At the LDA level, the (110) face of cubic Co$_{2}$GaGe (Fm$\bar{3}$m) (8.1 Å thick film) shows an electron work function of 4.9 eV.

According to HSEsol, the (100) face of tetragonal AuBaGeIn$_{2}$ (I4mm) (9.3 Å thick film) has an electron work function of 3.7 eV.

At the r²SCAN level, the (10-10) surface of Ag2CrO2 (P-3m1) (7.6 Å film) shows an electron work function of 4.6 eV.

At the r²SCAN level, the (110) surface of ScPdCuSn (F-43m) (9.1 Å film) shows an electron work function of 4.2 eV.

At the r²SCAN level, the (010) face of orthorhombic C$_{6}$Ta$_{5}$Zr (Cmmm) (20.1 Å thick film) shows an electron work function of 3.6 eV.

At the r2SCAN+SOC level, the (010) face of orthorhombic GaSrZn (Imm2) (11.3 Å thick film) shows an electron work function of 3.8 eV.

At the HSE06 level, the (110) surface of GdRhSi (Pnma) (3.7 Å film) shows an electron work function of 3.3 eV.

At the GGA-PBEsol level, the (10$\bar{1}$0) face of trigonal In$_{6}$Pd$_{2}$Rh (P$\bar{3}$m1) (7.8 Å thick film) shows an electron work function of 4.2 eV.